1. free-standing h-BN monolayer with one CO2 molecule on it and a four-atom pore (one N and its three neighbours removed) whose 6 edge atoms are replaced by O, in its well within the opening: r2SCAN+rVV10 mean outward in-plane relaxation of the nearest atoms around the opening, away from the guest 0.02 Å, displacement of the most displaced sheet atom 0.06 Å, net spin magnetisation 0.00 μ_B